Calculated properties

formula & symmetry & case & theory & remark & surface energy per unit area [J/m²] \\
\hline
trigonal Cs2KI3(11-20) slab & No. 164 & 7.9 Å thin film & r2SCAN meta-GGA & - & 0.17 \\
BaScAuS3 & P21/m & (010) surface, 5.9 Å film & HISS & doubtful: it includes the strain energy of another functional's geometry & 0.66 \\
tetragonal V2Pt(110) slab & No. 139 & 9.3 Å thin film & r2SCAN meta-GGA & - & 2.85 \\
orthorhombic YPt2Ge(110) slab & No. 62 & 7.6 Å thin film & HISS & doubtful: it includes the strain energy of another functional's geometry & 1.40 \\
orthorhombic IrRh(010) slab & No. 59 & 11.4 Å thin film & HSE06 hybrid DFT & doubtful: it includes the strain energy of another functional's geometry & 3.04 \\
hexagonal LaRhGa(11-20) slab & No. 194 & 4.4 Å thin film & SOGGA & doubtful: it includes the strain energy of another functional's geometry & 1.17 \\
orthorhombic MgRh3In2(010) slab & No. 65 & 13.4 Å thin film & DFT-LDA & doubtful: it includes the strain energy of another functional's geometry & 1.82 \\
monoclinic Zr2CoSi2(010) slab & No. 12 & 5.8 Å thin film & r2SCAN meta-GGA & - & 2.54 \\
rhombohedral Ir2CoPt(11-20) slab & No. 160 & 5.4 Å thin film & HISS & doubtful: it includes the strain energy of another functional's geometry & 2.75 \\
rhombohedral BaSrRhGe(11-20) slab & No. 160 & 8.6 Å thin film & r2SCAN+SOC & - & 0.58 \\
orthorhombic Pd8InGa2(001) slab & No. 71 & 18.2 Å thin film & mBEEF & doubtful: it includes the strain energy of another functional's geometry & 1.34 \\
BaPt2Ga2 & P4/nmm & (100) surface, 4.4 Å film & DFT (PBEsol) & - & 0.84 \\
Ti3Cu2Al4 & C2/m & (001) surface, 6.8 Å film & DFT (PBEsol) & - & 1.87 \\
tetragonal HfRuPtSi2(100) slab & No. 119 & 3.9 Å thin film & HISS+SOC & doubtful: it includes the strain energy of another functional's geometry & 2.07 \\
trigonal SrMg2F6(10-11) slab & No. 162 & 13.6 Å thin film & DFT (PBEsol) & - & 0.54 \\
monoclinic Cs2Ga2As2O(110) slab & No. 12 & 7.6 Å thin film & r2SCAN+D4 & - & 0.41 \\
hexagonal Ti4AlSiN2(11-20) slab & No. 187 & 5.9 Å thin film & DFT (PBEsol) & - & 2.42 \\
cubic TaCoCuAl(110) slab & No. 216 & 10.5 Å thin film & WC & doubtful: it includes the strain energy of another functional's geometry & 2.51 \\
cubic RuPdGa2(110) slab & No. 225 & 4.3 Å thin film & DFT (PBEsol) & - & 1.52 \\
tetragonal Sn4BiTe5(110) slab & No. 87 & 21.1 Å thin film & BEEF-vdW & doubtful: it includes the strain energy of another functional's geometry & 0.28 \\
In5NP2Sb2 & R3m & (11-20) surface, 4.2 Å film & HSE06 hybrid DFT & doubtful: it includes the strain energy of another functional's geometry & 0.22 \\
tetragonal ordered HgS0.5Te0.5(110) slab & No. 122 & 4.4 Å thin film & PET-MAD-S 1.6 (machine-learned potential) & - & 0.16 \\
tetragonal calcium copper oxychloride (Ca2CuO2Cl2) & No. 139 & (100) slab, 5.7 Å thin film & HSE06 hybrid DFT & doubtful: it includes the strain energy of another functional's geometry & 0.89 \\
tetragonal BaRuIrGe2(100) slab & No. 119 & 12.8 Å thin film & PET-OMat-S (machine-learned potential) & - & 1.19 \\
trigonal TlGeSbBr6(11-20) slab & No. 149 & 10.7 Å thin film & r2SCAN+SOC & doubtful: it includes the strain energy of another functional's geometry & 0.11 \\
orthorhombic BaSrCdPBi(100) slab & No. 36 & 9.2 Å thin film & vdW-DF-cx & doubtful: it includes the strain energy of another functional's geometry & 0.83 \\
tetragonal RbMgBi(100) slab & No. 129 & 12.4 Å thin film & r2SCAN meta-GGA & - & 0.40 \\
IrPTe & Pca21 & (010) surface, 18.2 Å film & rev-vdW-DF2 & doubtful: it includes the strain energy of another functional's geometry & 1.03 \\
Ba2Zn & I4/mmm & (110) surface, 14.3 Å film & PET-OMat-S (machine-learned potential) & - & 0.27 \\
tetragonal RhCu2In(100) slab & No. 119 & 5.8 Å thin film & GAM & doubtful: it includes the strain energy of another functional's geometry & 1.37 \\
Au2AgCuIn & R3m & (11-20) surface, 7.4 Å film & DFT (PBEsol) & - & 0.84 \\
tetragonal AgSn(100) slab & No. 87 & 5.3 Å thin film & DFT (PBEsol) & - & 0.65 \\